DFT results

At the DFT (PBEsol) level, AsIn5PSb3 (R3m, rhombohedral) shows a unit-cell edge length a of 4.459 Å, a c-axis lattice parameter of 54.73 Å, a density ρ of 5.525 g/cm^3 and an average nearest-neighbor distance ⟨dNN⟩ of 2.683 Å. According to DFT (PBEsol), CNZr2 (P4/mmm, tetragonal) (uniaxial strain ∥ [001]: -1.5%) (remark: without LO-TO splitting) has a highest-frequency Γ mode without LO–TO splitting of 556 cm⁻¹.